Simulation summary

| Crystal | Space group | Theory | Volume [Å3/atom] |
|---|---|---|---|
| monoclinic Ca3ThZr2N6 | C2/m | r²SCAN | 14.4 |